DFT results

| formula | case | theory | H-Si Mayer bond order (additional bond between the two reactants) | total Hirshfeld charge on the first reactant's atoms [e] |
|---|---|---|---|---|
| post-reaction complex for the gas-phase ligand metathesis ZrH₃F + SiH₄ → ZrH₄ + SiH₃F | multiplicity = 1 | ωB97X-D3(BJ) | 0.48 | -0.08 |